First-principles data

crystal; case; theory; remark; E_B(Cu 2p3/2) (E_F = 0, calibrated to one experimental line) [eV]; Cu 2p3/2 CLS relative to the substrate component [eV]; initial-state term of ΔE_B(Cu 2p3/2) relative to the substrate line [eV]; relaxation contribution to the Cu 2p3/2 chemical shift with respect to the substrate peak [eV]
pristine Cu(111); "surface Cu atom (bonded to 9 Cu, and to 2 Co of the adsorbate; level with the adsorbate-free surface's top heavy atom) beside intact adsorbed Co2(CO)8, adsorbate coverage of 1.14 per nm²"; r²SCAN ΔSCF on r²SCAN+rVV10 geometries; "its lab check passed, but had no case like this; at best metastable, as a reacted form is lower"; 932.75; -0.05; -0.15; 0.10